Computed values

Within optB88-vdW, Hf2TaNbN4 in Pmm2 is found to have a mean density of states in a window of roughly ±0.2 eV centred on EF of 0.298 states/eV per atom. Within PET-OMat-S (machine-learned potential), TiAl in P-6m2 ((11-20)-plane biaxial strain: +1.6%, cell clamped out of plane) (remark: without LO-TO splitting) is found to have a top zone-centre optical mode of 321 cm^-1.